Simulation summary

Zn2HfSnO6 (space group R3), neutral Sn-on-Zn antisite (site 2 of 2), 40-atom cell by DFT-PBE => calculated largest energy gap near the Fermi level 1.373 eV, calculated ε(lowest unoccupied) − ε(highest occupied) 1.373 eV
Ti4CrFe2Ni (space group R3m), (11-20) surface, 8.5 Å film by DFT-PBE (remark: doubtful) => calculated bandgap 0.00 eV